Simulation summary

compound & space group & system & theory & remark & result \\
\hline
an isolated pair of neutral N and Lu atoms & - & lowest electronic state found, relative to the separate atoms & scalar-relativistic LDA & not checked against measurements & interaction energy ΔE_int at 0.5 Å 737.0 eV; interaction energy ΔE_int at 0.6 Å 404.9 eV; interaction energy ΔE_int at 0.7 Å 226.3 eV; interaction energy ΔE_int at 0.8 Å 125.9 eV; interaction energy ΔE_int at 0.9 Å 69.74 eV; interaction energy ΔE_int at 1 Å 38.19 eV \\
Al2Cu & No. 140 & V_Al–H complex, H coordinated by 2 Al & DFT-r2SCAN & - & H vibrational energy ħω (lowest of three modes, frozen host lattice) 67 meV; H LVM energy (middle of 3 modes, fixed host) 106 meV; vibrational quantum hν of H in a rigid host (stiffest of three modes) 199 meV \\
CH3NH* dissociation to CH3N* + H* on the TiN(100) surface exposing both N and Ti & - & - & rev-vdW-DF2 & this method missed its lab check & transition-state energy relative to the adsorbed reactant 1.47 eV \\
InGaZnO4 (amorphous) & - & O atom (neighbours Zn at 1.97 Å (which has 4 O), Zn at 1.98 Å (5 O), Zn at 1.98 Å (4 O), Zn at 2.02 Å (4 O); 3.22 Å from the defect) at an O vacancy holding one H (charge 0; as H on metal; the missing O was bonded to 2 Ga and 1 Zn; nearest metals Ga at 1.9 Å, Zn at 2.5 Å, Ga at 2.9 Å, Ga at 3.0 Å and In at 3.6 Å) & HSE06 on r2SCAN geometries & a learned potential made the glass; this form is never the stable one in HSE06 & s-channel spin population in the atom's projector augmented-wave sphere 0.006 electrons; p spin population ρp inside the atom's PAW sphere 0.050 electrons \\
amorphous SiO2 (4.1 OH/nm²) & - & etch step (*O)3Si(OH) + HF(g) + NH3(g) → (*O)3SiF + H2O(g) + NH3(g) (HF replacing OH, with NH3 as the proton's relay), Si site, starting Si-O bonds (Å): 1.60, 1.63, 1.64, 1.64, cell 1.45 nm² & transition-state theory on rev-vdW-DF2//r2SCAN+rVV10 & r2SCAN+rVV10 missed its lab check on barriers; a higher saddle may lie on the way; one patch of a glass that a learned potential made; one site of one small amorphous model; the products lie above the transition state; the surface is metastable, as it has a lower form & log10 k (k in s⁻¹) at 25 °C, starting from the adsorbed state -4.1; log10 k (k in s⁻¹) at 250 °C, starting from the adsorbed state 3.0; log10 k (k in s⁻¹) at 600 °C, starting from the adsorbed state 6.9 \\
amorphous mixed oxide of indium, gallium and zinc in the atomic proportions 1:3:2 & - & Ga atom (bonded to 5 O at 1.84 to 2.11 Å), quenched, defect-free, sample ID 2 & LAK on r2SCAN geometries & such values missed their lab check; a learned potential made the glass; the sign means little, as η is near 1 & quadrupole interaction constant C_Q of the ⁷¹Ga nucleus 18.1 MHz \\
clean Ru(0001) surface & - & C atom (in CH3; bonded to 3 H, and to 3 Ru of the surface) of reacted SiMe3(OEt) (split into C4H11OSi (on Ru) and CH3 (on Ru)), 0.99 nm⁻² coverage & PBEsol ΔSCF on r2SCAN+rVV10 geometries & its lab check passed, but had no case like this; other products may be lower & C 1s binding energy (referenced to the Fermi level, calibrated to one measured line) 284.20 eV \\
perovskite SrTiO3 with 1 Ti vacancy and 2 O vacancies in 8 formula units & - & lowest arrangement found, stress-free, space group P1, pseudocubic axes a ≤ b ≤ c & r2SCAN+rVV10 & this method missed its lab check; the cell is polar, so this may be a frozen ferroelectric's response; omits the quantum motion that keeps real SrTiO3 non-polar & wavenumber of the soft transverse optical phonon polarised along a 86 cm⁻¹; soft phonon frequency for polarization along b 81 cm⁻¹; soft-mode frequency ωs in the c direction 155 cm⁻¹; soft-mode share of the a-axis lattice permittivity 0.13; fractional soft-mode contribution to ε_ion along b 0.11; soft-mode fraction of the ionic dielectric constant along c 0.13 \\
aqueous cleavage of the Si-Si bond of SiH(OH)-SiH2 in the ring SiH(OH)(SiH2)4 (a cluster model of amorphous silicon) by HF & - & explicit solvation by 3 further H2O, 1 mol dm⁻³ etchant, by an associative mechanism & LC-ωPBE-D3(BJ)/SMD//B3LYP-D4 & this method missed its lab check; the change with temperature is unreliable & log₁₀(k_TST/s⁻¹) per bond (80 °C, [etchant] = 1 M) -1.5 \\
model native oxide of W: a-WO3, 4.1 OH nm⁻² & - & reaction [C4H12NSi]H* + Hf(NMe2)4 → [C4H12NSi]Hf(NMe2)3* + HNMe2 (Hf(NMe2)4 = tetrakis(dimethylamido)hafnium) at a full inhibitor layer of bis(dimethylamino)dimethylsilane (bound by SiMe2(NMe2)2 + 2 H* → SiC4H13N* + C2H7N; 2.0 per nm²), 1.46 nm² supercell & ωB97M-V//r2SCAN+rVV10 & not checked against measurements; a structure isn't fully relaxed; from a constrained structure, not a true saddle; one patch of a glass that a learned potential made; the reference layer relaxed to a lower form & Ea from the adsorbed state 1.33 eV \\
gaseous InH3 & - & - & r2SCAN+rVV10 & - & ΔE_dimerization per dimer (negative if bound) -1.21 eV \\
nickel at the Σ5 (210)[001] symmetric tilt grain boundary in fcc silver & - & solute concentration at the boundary of 1 atom/0.75 nm² & DFT-PBEsol & the same calculation in r2SCAN missed its lab check & segregation energy at the most stable site, relative to a substitutional site in bulk Ag (negative = favorable segregation) -0.29 eV \\